Calculated properties

Crystal	Functional	C-H distance in the transition state (breaking bond) [Å]	Magnitude of the transition state's imaginary frequency (rigid slab) [cm-1]	Net Bader charge on the adsorbate in the transition state [e]	Zero-point correction to the forward barrier [eV]
the reaction Ir(EtCp)* → Ir(cyclo[C(CH2CH2)CHCHCHCH])* + H* on Ir(100)	rev-vdW-DF2	1.50	740	0.24	-0.17
the reaction CH3NCH* → CH2NCH* + H* on Pt(111)	rev-vdW-DF2	1.62	788	-0.05	-0.18